melt-quenched amorphous InGaZnO4 (quench rate 270 K/ps), O atom (bonded to 2 In, 1 Ga and 1 Zn at 1.89 to 2.21 Å), pristine, quenched model 8 by DFT-r2SCAN (remark: such values missed their lab check; a learned potential made the glass) → ¹⁷O QCC (C_Q) 2.82 MHz, asymmetry parameter η of the electric field gradient tensor 0.72